Simulation summary

Q: What does HSE06 on r2SCAN geometries give for an O atom (bonded to 1 In and 2 Ga; 2.98 Å from the defect) at an O vacancy holding one H (charge -1; as H on metal; the missing O was bonded to 1 Ga and 2 Zn; nearest metals Ga at 1.8 Å, Zn at 2.3 Å, Zn at 2.7 Å, In at 3.1 Å and Ga at 3.8 Å) in amorphous InGaZnO4 of low density (4.75 g/cm³) (remark: such values missed their lab check; a learned potential made the glass; metals trap two of the electrons, and in HSE06 such forms are almost never as stable as charge +1)?
A: The ¹⁷O quadrupole coupling constant (C_Q) is 4.29 MHz.